An Ir dopant on a Hf site (Ir_Hf) in monoclinic hafnium oxide in P21/c (charge -2, spin 1/2, about C1 symmetry, nucleus: Ir with 4 O at 1.93 to 2.08 Å and 1 Hf at 2.85 Å, part of the defect and with the most spin) was studied in HSE06 (remark: transition-metal guests' couplings missed their lab check; this charge is never the stable one; the orbital term is left out, and may be large; the isotropic part lacks core polarization; in a test radical the isotropic part was over 25% off the all-electron value), where its axial ¹⁹³Ir hyperfine coupling b (A∥ = a + 2b) equals -22.6 MHz.